DFT results

When the initial uptake of AsH3 with no inhibitor on Si0.5Ge0.5(100)-(2×1), with one Cl on each dimer atom versus amorphous SiO2 with 4.1 OH per nm² (precursor at 10 Pa) is calculated with transition-state theory on ωB97M-V//r²SCAN+rVV10 (no better than guessing on published processes) (remark: r2SCAN+rVV10 missed its lab check on sticking probabilities; first steps on ideal surfaces, not a film's selectivity; one patch of a glass that a learned potential made; the limits are for a further step that takes 1 s or no time; the slab has a lower form; this approach missed its lab check on selectivity), the lower limit of the log10 uptake rate ratio (Cl-terminated SiGe to SiO2) at 400 °C is 7.1, the lower limit of the log10 uptake rate ratio (Cl-terminated SiGe to SiO2) at 500 °C is 6.2, the lower limit of the log10 uptake rate ratio (Cl-terminated SiGe to SiO2) at 600 °C is 5.4, the upper limit of log10 S at 400 °C (S = uptake rate on Cl-terminated SiGe divided by that on SiO2) is 10.4, the upper limit of log10 S at 500 °C (S = uptake rate on Cl-terminated SiGe divided by that on SiO2) is 9.0 and the upper limit of log10 S at 600 °C (S = uptake rate on Cl-terminated SiGe divided by that on SiO2) is 8.0.